MACE-MPA-0 (machine-learned potential) predicts that Al6VZr (P4/mmm, no. 123) (shear strain of +1.5% between the [110] and [001] directions) has an energy difference ΔE with respect to the unstrained lattice of 0.880 meV atom⁻¹ and a τ of 1.188 GPa. SevenNet-0 (machine-learned potential) predicts that PdCo (P3m1, no. 156) ((11-20) plane strained biaxially by -1%) has an energy difference ΔE with respect to the unstrained lattice of 2.009 meV atom⁻¹ and an average in-plane stress (tensile positive) of -2.378 GPa. MACE-MPA-0 (machine-learned potential) gives rock salt europous oxide (uniaxial strain ∥ [111]: +1%, transverse dimensions constant) an energy difference ΔE with respect to the unstrained lattice of 0.909 meV atom⁻¹ and a uniaxial stress σ (positive in tension) of 1.758 GPa. DFT-LDA gives strontium titanium trioxide (R3m, no. 160) (+2.25% equibiaxial strain in (11-20), other strain components zero) (remark: doubtful: the cells may differ in a second way, such as a distortion that only some of them made, so their differences needn't come from the stated change) an energy difference ΔE with respect to the unstrained lattice of 13.57 meV atom⁻¹. PET-OMat-S (machine-learned potential) gives famatinite-type Cu3AsSe4 (+1.5% [001] uniaxial strain) an energy difference ΔE with respect to the unstrained lattice of 0.615 meV atom⁻¹ and a uniaxial stress σ (positive in tension) of 0.600 GPa. PBE+D3(BJ) predicts that NbHf3S8 (P2/m, no. 10) (+1.5% [010] uniaxial strain) has an energy difference ΔE with respect to the unstrained lattice of 1.967 meV atom⁻¹ and a uniaxial stress σ (positive in tension) of 2.076 GPa. PET-MAD-S 1.6 (machine-learned potential) predicts that HfTi2CN2 (Imm2, no. 44) (-1% [100] uniaxial strain) has an energy difference ΔE with respect to the unstrained lattice of 1.319 meV atom⁻¹ and a uniaxial stress σ (positive in tension) of -3.928 GPa. PET-OMat-S (machine-learned potential) predicts that LuRhCo (Imma) (+1.5% biaxial strain in the (001) plane) has an energy difference ΔE with respect to the unstrained lattice of 3.677 meV atom⁻¹ and an average in-plane stress (tensile positive) of 2.397 GPa. GFN1-xTB (tight binding) gives VNbTi2N4 (C2/m, no. 12) ((100) plane strained biaxially by +1.6%) an energy difference ΔE with respect to the unstrained lattice of 5.646 meV atom⁻¹ and an average in-plane stress (tensile positive) of 6.470 GPa. MACE-MPA-0 (machine-learned potential) gives ordered Ta0.5Nb1.5AsBi (Pmm2, no. 25) (+4.5% [001] uniaxial strain) an energy difference ΔE with respect to the unstrained lattice of 8.279 meV atom⁻¹ and a uniaxial stress σ (positive in tension) of 2.867 GPa. DFT (PBEsol) predicts that α-gallium sesquioxide (+2.4% [11-20] uniaxial strain) has an energy difference ΔE with respect to the unstrained lattice of 4.451 meV atom⁻¹ and a uniaxial stress σ (positive in tension) of 6.669 GPa. DFT (PBEsol) gives AlCu2InO4 (P-3m1) (-2.4% biaxial strain in the (0001) plane) an energy difference ΔE with respect to the unstrained lattice of 11.43 meV atom⁻¹ and an average in-plane stress (tensile positive) of -6.143 GPa.